First-principles data

crystal	symmetry	system	functional	remark	substitution energy [eV]
Zn4Cu3Ru	P4/mmm, tetragonal	Al replacing Zn, sublattice concentration 1/16	r2SCAN+SOC	doubtful: it includes the strain energy of another functional's geometry	-0.5
ordered Sn0.5Ge0.5O2	Pmmm, orthorhombic	Bi replacing Sn (site 2 of 2), sublattice concentration 1/6	r2SCAN+SOC	-	4.5
wolfram	Pm-3n, cubic	Mn substitutional (12-fold site), sublattice concentration 1/32	AM05	doubtful: it includes the strain energy of another functional's geometry	0.1
ferroelectric lithium metaniobate	-	B replacing Li, sublattice concentration 1/8	MACE-MPA-0 (machine-learned potential)	-	0.5
lead(II) zirconate	Imma, orthorhombic	Sc replacing Zr, sublattice concentration 1/6	r2SCAN+rVV10	-	2.1
Cu2ZnSiS4	Pmn21	Pd substituting for Zn, 1 in 4	LDA	doubtful: it includes the strain energy of another functional's geometry	1.8
zirconium orthogermanate	I41/a, tetragonal	Se replacing Ge, sublattice concentration 1/4	HSE	doubtful: it includes the strain energy of another functional's geometry	5.1
cubic Laves phase Co2Ta	-	Ru replacing Ta, sublattice concentration 1/8	MACE-MPA-0 (machine-learned potential)	-	0.1
SnCdCu2S2Se2	Fmm2, orthorhombic	As replacing Se, sublattice concentration 1/8	r2SCAN+D3(BJ)	-	1.1
rock salt stannous telluride	Fm-3m, cubic	Pt replacing Sn, sublattice concentration 1/16	LDA	doubtful: it includes the strain energy of another functional's geometry	1.7
Al2Pd	Fm-3m, cubic	Ag replacing Pd, sublattice concentration 1/8	r²SCAN	-	1.8
ordered CdSe0.5Te0.5	P3m1, trigonal	Zn replacing Cd (next to 1 Se and 3 Te), sublattice concentration 1/16	MACE-MPA-0+D3(BJ) (machine-learned potential)	-	-0.1
HfRh2Ga	I4/mmm	Ni substituting for Rh, 1 in 16	BEEF-vdW	doubtful: it includes the strain energy of another functional's geometry	1.0
PdRaO3	P63mc, hexagonal	Ag replacing Pd, sublattice concentration 1/6	r²SCAN	-	2.8
Al2In2P3Sb	R3m, rhombohedral	As replacing Sb, sublattice concentration 1/4	r²SCAN	-	-0.9
InSc3O2	Pmmn, orthorhombic	Cd replacing In, sublattice concentration 1/4	GGA-PBEsol	-	0.4